Simulation summary

PBE gives olivine LiFeAsO4 (#62) (remark: not the ground state) an average volume per atom of 11.5 A^3/atom.
MACE-MPA-0 (machine-learned potential) predicts that a neutral gallium vacancy defect in GaAl3O6 (#146) (40-atom supercell, referenced to the pure elements) has a defect formation energy of 8.76 eV.
PBE0@PBE predicts that rutile GeO2 has a calculated largest energy gap near the Fermi level of 4.318 eV and a calculated HOMO-LUMO energy gap ΔEHL of 4.318 eV. Measurements on GeO2 (P42/mnm) find an optical gap of 5.35 eV (rutile, direct-allowed transition).
HSE06 predicts that Ca2HfZrTe6 (#14) has a calculated band-gap energy of 0.57 eV.
B3LYP predicts that NaLiH2 (#123) has a calculated band-gap energy of 5.48 eV.
r2SCAN predicts that InGa3Al2P6 (C2) has an orientationally averaged effective hole mass (harmonic average) of 0.272 m₀.
PBE predicts that karrooite (MgTi2O5) (#63) has a calculated direct band gap of 2.893 eV. In the lab, it shows a band gap of 3.4 eV (pseudobrookite).
HSEsol gives Ga5As4Sb (#8) a calculated largest energy gap near the Fermi level of 0.949 eV and a calculated HOMO-LUMO energy gap ΔEHL of 0.949 eV.